Simulation summary

## rutile TiO₂ with 1 Al_Ti and 1 H_i per 16-f.u. cell, most stable of the configurations tested, unstressed P1 structure, axes as in ideal rutile with a ≤ b
r2SCAN+rVV10 results
remark: this method missed its lab check; the rutile cell can't hold a distortion that may lower it; the cell is polar, so this may be a frozen ferroelectric's response; undoped rutile TiO2 comes out much too soft
frequency of the soft mode polarized along a: 142 1/cm
frequency of the soft mode polarized along b: 75 1/cm
soft-mode frequency along the c axis: 76 1/cm
soft-mode fraction of the ionic dielectric tensor component ε_ion,aa: 0.15
ratio of the soft-mode dielectric strength to the ionic permittivity along b: 0.20
relative contribution of the soft mode to the lattice dielectric constant along c: 0.20

## clean W(110), reaction [C7H7N]H* + HfCl4 → [C7H7N]HfCl3* + HCl at a full inhibitor layer of p-toluidine (bound by toluidine → C7H8N* + ½ H2; 2.0 per nm²), 10 Pa gas pressure, 1.48 nm² cell
transition-state theory on optB88-vdW//r2SCAN+rVV10 results
remark: not checked against measurements; with estimated vibrations
Arrhenius parameter Ea for the rate constant from the adsorbed state at 250 °C: 1.74 eV
base-10 logarithm of the unimolecular rate constant from the adsorbed state in s⁻¹ at 250 °C: -3.6
base-10 logarithm of the reverse rate coefficient in s⁻¹ at 250 °C: 11.5
log10 of the reaction probability at 250 °C: -9.8

## appearance of F⁺ from gaseous NbFCl₃ under electron impact (co-products: NbCl₃ + 2 e⁻)
PBE0-D3(BJ)//ωB97X-D3(BJ) results
remark: not checked against measurements
thermochemical onset at 0 K: 22.91 eV

## α-cristobalite SiO2(101) with 4.9 single silanols per nm², reaction O-H* + SiMe3(OMe) + NH3 → O-SiMe3* + MeOH + NH3 (first ligand exchange), 1.63 nm² cell
rev-vdW-DF2//r2SCAN+rVV10 results
remark: r2SCAN+rVV10 missed its lab check on barriers; a higher saddle may lie on the way; a lower path may exist; the saddle covers only a later part of the step
Ea from the adsorbed state: 1.33 eV
saddle-point energy relative to the separated reactants: -0.13 eV
reverse activation barrier measured from the adsorbed final state: 1.17 eV

## Ni(Me-amd)2 adsorbed on Ni-terminated δ-Ni2Si(100) (axes b < a < c) precovered with 6.4 CH3 per nm², 1.57 nm² cell, Me-amd: N,N'-dimethylacetamidinate
rev-vdW-DF2 results
remark: the surface itself rearranges; the layer rearranges into a higher form than its reference, and a lower one may exist
shortest Ni-Si distance (adsorbate Ni, surface Si): 2.27 Å
minimum Ni(ads)-Ni(surf) bond distance: 2.37 Å
shortest N-Ni distance (adsorbate N, surface Ni): 1.95 Å
maximum Ni–N bond distance in the adsorbate: 1.98 Å
maximum C–N bond distance in the adsorbate: 1.46 Å
adsorbate C–C bond length: 1.51 Å

## gaseous Fe(CO)2, name: dicarbonyliron
binary-encounter-Bethe (BEB) theory on Hartree-Fock orbitals with an ωB97M-V threshold results
remark: not checked against measurements; Hartree-Fock's electronic state may differ from DFT's
total EI cross section (50 eV): 7.65 Å²
total EI cross section (70 eV): 8.44 Å²
total EI cross section (100 eV): 8.62 Å²
total EI cross section (200 eV): 7.49 Å²
total EI cross section (500 eV): 4.81 Å²
total EI cross section (1000 eV): 3.04 Å²

## the aqueous cleavage of the Si-O bond of Si(OH)3-OGe(OH)3 (a cluster model of SiGe's oxide) by HF with H3O⁺, 3 further explicit waters, etchant at 1 mol/L, its parts already together, associative path
ωB97M-V/C-PCM//B3LYP-D4 results
remark: this method missed its lab check; the change with temperature is unreliable
common logarithm of the transition-state theory (TST) rate per bond per second with 1 molar pre-associated etchant at 80 °C: 1.0

## ferroelectric orthorhombic HfO₂, C_O, energetically preferred configuration in each charge state
HSE06 results
remark: not checked against measurements
V_rel (q = -1, EF = VBM): 5.1 Å3
relaxation volume ΔV_rel of the -1 charge state, Fermi energy at the conduction band edge: 3.7 Å3

## reaction Ti(cyclo[CCHCHCHCHCH])* → Ti* + cyclo[CCHCHCHCHCH]* on Si-terminated C49-TiSi2(021) (axes a < c < b)
RPBE//rev-vdW-DF2 results
remark: this method puts whole depositions too far uphill
ΔEr (each adsorbed species calculated separately): 0.76 eV

## As1 Ga1 [F-43m, No. 216], Mn substituting for Ga at the As core of a 30° Shockley partial, Burgers vector 1/6⟨112⟩, line along ⟨110⟩, glide plane (111), core structure: glide set, with its core atoms paired along the line, one defect per 16.0 Å of line
HSE06 on r2SCAN geometries results
remark: the same calculation in r2SCAN missed its lab check in Si
Eb to the dislocation (q = 0, Eb > 0 attractive): 0.69 eV

## non-crystalline In–Ga–Zn oxide with [In]:[Ga]:[Zn] = 3:1:2, In atom (bonded to 5 O; to 6 O without the defect; 2.60 Å from the defect) at an O vacancy (charge +2; the missing O was bonded to 1 In, 1 Ga and 2 Zn; nearest metals Zn at 2.0 Å, Zn at 2.3 Å, In at 2.6 Å, Ga at 2.6 Å and In at 3.3 Å)
LAK on r2SCAN geometries results
remark: such values missed their lab check, which had only other elements; a learned potential made the glass
nuclear quadrupole interaction constant C_Q(¹¹⁵In): 328 MHz

## Si(110):H with one H on every top-layer Si atom, plus 9.6 adsorbed H per nm², removal of one surface atom as SiH4(g), 1.25 nm² slab cell
rev-vdW-DF2//r2SCAN+rVV10 results
remark: not checked against measurements; a rebuilt layer, which a real surface needn't reach; an upper bound
ΔE_removal at the most favorable site found, with any ligands drawn from the surface: 0.52 eV